Calculated properties

We ran HSE06 on the complex formed by an In-on-Hf substitution and a vacancy on the O sublattice in monoclinic HfO2 (charge +2, spin 1/2, on the O site with 3 Hf at a mean 2.08 Å, about C1 symmetry, nucleus: In with 6 O at 2.09 to 2.22 Å, part of the defect, 2.2 Å from the atom with the most spin) (remark: the isotropic part lacks core polarization) and found that its isotropic ¹¹⁵In hyperfine coupling a is -126 MHz and its axial ¹¹⁵In hyperfine coupling b (A∥ = a + 2b) is 2.32 MHz.